## TiGe2 in I4/mmm
GGA-PBEsol results
remark: without LO-TO splitting
top zone-centre optical mode: 201 cm-1

## RbK2NaBr4 in P2/m
PET-MAD-S 1.6 (machine-learned potential) results
remark: without LO-TO splitting
top zone-centre optical mode: 153 cm-1

## GaAl3PBi3 in Cm
PET-OMat-S (machine-learned potential) results
remark: without LO-TO splitting
top zone-centre optical mode: 385 cm-1

## BaBO3 in P1, at 4.5 GPa
r²SCAN results
remark: without LO-TO splitting
top zone-centre optical mode: 1433 cm-1

## CoNi4Al5 in P4/mmm
GGA-PBEsol results
remark: without LO-TO splitting
top zone-centre optical mode: 379 cm-1

## Cu4SnSiS6 in Cm, under biaxial strain of -2.4% in the (001) plane
GGA-PBEsol results
remark: without LO-TO splitting
top zone-centre optical mode: 532 cm-1

## Ca2CuZnO4 in P4/mmm
r²SCAN results
remark: without LO-TO splitting
top zone-centre optical mode: 771 cm-1

## Hf2MoN3 in Immm
r²SCAN results
remark: without LO-TO splitting
top zone-centre optical mode: 561 cm-1